α-cristobalite SiO2(101) with 4.9 single silanols per nm², adsorbed product of the step O-Mo(NMe2)3* + H2O → O-Mo(NMe2)2(OH)* + HNMe2 (earlier: Mo(NMe2)4 binds at O-H and loses NMe2 as HNMe2), coverage 0.61 per nm² | r2SCAN on r2SCAN+rVV10 geometries (remark: not fully relaxed in its magnetic state; the product may have lower forms) | vacuum-level shift upon adsorption (vs. the adsorbate-free surface) -0.70 eV
a-HfO<sub>2</sub> (6.7 OH/nm²), adsorbed product of the step O-H* + Ta(NtBu)(NEt2)3 → O-Ta(NtBu)(NEt2)2* + HNEt2, surface coverage 0.84 nm⁻² | r2SCAN on r2SCAN+rVV10 geometries (remark: one small patch, and a learned potential made the glass; the product may have lower forms) | vacuum-level shift upon adsorption (vs. the adsorbate-free surface) 0.02 eV